Simulation summary

Task: estimate the LAK on r²SCAN geometries result for a Zn atom (bonded to 4 O at 1.92 to 2.06 Å) in a-InGaZnO₄ obtained at a quenching rate of 270 K ps⁻¹ (pristine, quenched model 1) (remark: such values missed their lab check; a learned potential made the glass).
Answer: nuclear quadrupole coupling constant C_Q of ⁶⁷Zn 18.2 MHz